## C18H14N2 [C2/c]
r2SCAN+rVV10 results
nearest neighbours (C–H): 1.08 Å
nearest neighbours (C–N): 1.30 Å

## CuMgRhF6 [P42nm]
DFT-r2SCAN results
shear modulus: 27.7 GPa
Young's modulus: 76.4 GPa
Poisson ratio: 0.38
density: 4.75 g/cm³
hydrostatic bulk modulus: 104 GPa
universal anisotropy index: 2.0

## YCoRuB2 [I-4m2]
DFT-r2SCAN results
mean Bader charge (Y): 1.80 e
mean Bader charge (Co): -0.17 e
mean Bader charge (Ru): -0.61 e
mean Bader charge (B): -0.51 e

## LaYRh [P21/c]
DFT-r2SCAN results
electrons per atom (filled shells, La 5d): 2.1
band centre from the Fermi level (filled shells, La 5d): -2.02 eV
electrons per atom (filled shells, La 4f): 0.2
band centre from the Fermi level (filled shells, La 4f): -2.19 eV
electrons per atom (filled shells, Y 4d): 1.7
band centre from the Fermi level (filled shells, Y 4d): -1.89 eV

## MgPd2Ag2 [C2/m]
DFT-r2SCAN results
colour CIELAB (L*): 78
colour CIELAB (a*): 2
colour CIELAB (b*): 3
colour CIELAB (C*): 4

## HfZr5In6 [Immm]
DFT-r2SCAN results
electrons per atom (filled shells, In 5p): 2.3
band centre from the Fermi level (filled shells, In 5p): -2.85 eV

## RbInBr2 [P4/mmm]
r2SCAN+rVV10 results
band centre from the valence band top (filled shells, Br 4p): -2.72 eV

## LaScGa [P4/nmm]
DFT-r2SCAN results
mean Bader charge (La): 1.09 e
mean Bader charge (Sc): 1.26 e
mean Bader charge (Ga): -2.35 e